Computed values

With SevenNet-l3i5 (machine-learned potential), we obtain for Hf2N2TiV [Pm] a shear modulus (VRH average) of 80.23 GPa, an E_VRH of 212.6 GPa, a Hill-averaged Poisson ratio of 0.325, a longitudinal sound velocity v_l (polycrystalline) of 5.558 km s⁻¹, a v_t (polycrystal) of 2.832 km s⁻¹ and a Debye temperature derived from elastic moduli of 397.9 K.

Calculations on K2BaMnBr6 [P-3m1] with PBEsol yield an enthalpy of formation of -1.65 eV/atom.

Calculations on B4CO4 [I-4] with PET-OMAD-S (machine-learned potential) yield a shear modulus (VRH average) of 216.8 GPa, an E_VRH of 502.8 GPa, a stiffness matrix element C11 of 465.6 GPa, a stiffness matrix element C12 of 168.3 GPa, a stiffness matrix element C13 of 130.7 GPa and a stiffness matrix element C33 of 429.4 GPa.

Calculations on Hf3N4Sc2 [P-3m1] with r²SCAN (remark: doubtful: the k-mesh, or the interpolation on it, may be too coarse) yield an average DOS within approximately ±0.2 eV of the Fermi level of 0.278 states/eV per atom.

Calculations on Be3Se4Zn [P-43m] (at 10 GPa) with optB88-vdW yield a lowest q = 0 optical phonon frequency ν_opt (minus sign if imaginary) of 96.36 cm-1.

Calculations on Hg3ZnSe2Te2 [Amm2] with Stillinger-Weber (force field) (remark: without LO-TO splitting) yield a top zone-centre optical mode of 292 cm-1.

Calculations on Al2O3 [R3m] (+2.4% biaxial strain in the (10-10) plane, other dimensions held) with r²SCAN yield a strain energy of 15.23 meV per atom and a mean in-plane stress σ_∥ (positive = tensile) of 11.27 GPa.

Calculations on LiZrPdAl [F-43m] with vdW-DF-cx yield an electron effective mass of 0.92 mₑ.